Simulation summary

According to CCSD(T)//ωB97X-D3(BJ), the gas-phase dissociation GeMe3(NHMe) → GeMe3 + NHMe (remark: not checked against measurements) has a bond dissociation energy (BDE) at 0 K of 3.58 eV.
At the LAK ΔSCF on r2SCAN geometries level, a Ga atom (neighbours O at 1.82, 1.82, 1.83 and 1.84 Å; nearest metal Ga at 2.81 Å; 2.44 Å from the defect) at interstitial H (charge +1; as a hydroxyl; nearest metals Ga at 2.4 Å, Zn at 2.6 Å, Ga at 2.7 Å, Ga at 2.9 Å and Zn at 3.0 Å) in amorphous mixed oxide of indium, gallium and zinc in the atomic proportions 1:3:2 (remark: not checked against measurements; a learned potential made the glass; without the cell's charged background, about 0.2 eV higher per unit of positive charge) shows an E_B(Ga 2p) − ⟨E_B(Ga 2p, defect-free film)⟩ of 0.46 eV.